At the r2SCAN level, Cs5AgI4 (space group I4/mmm) shows a mass density of 3.635 g cm⁻³, an average distance from each atom to its closest neighbor of 3.866 angstrom, an a-axis lattice constant of 5.491 angstrom, a cell parameter along the c axis of 38.80 angstrom and a mean distance d_avg of the 6 nearest atoms from the I site of 3.885 angstrom.
According to r²SCAN0, Ba2AlBiO6 (space group Fm-3m) has a calculated E_g^dir of 2.534 eV.
According to LDA, monoclinic CaBiSe3 (space group #12) has a volume per atom of 29.6 Å³/atom.
According to r2SCAN, hexagonal Sc4N2SbTe (space group #187) has a volume per atom of 17.1 Å³/atom.
According to r2SCAN, orthorhombic ordered Al0.5In0.5P (space group #31) has a volume per atom of 22.9 Å³/atom.
When Ta (Im-3m) is measured, the resistivity is 13.5 μΩ cm (body-centered cubic, 293 K). At the r2SCAN level, bcc tantalum shows an electron-phonon resistivity at 300 K of 14.3 micro-ohm cm.
At the optB88-vdW level, orthorhombic Ga2AlB2N5 (space group #44) shows a volume per atom of 9.0 Å³/atom.
According to AM05, rhombohedral BaMgAg2 (space group #166) has a density of states within about 0.2 eV of the Fermi energy of 0.511 states/eV per atom, an average v_F of 6.152 10⁵ m/s, a Voigt–Reuss–Hill shear modulus of 19.79 GPa, a VRH Young's modulus of 50.55 GPa, a stiffness matrix element C11 of 78.13 GPa and a stiffness matrix element C12 of 31.16 GPa.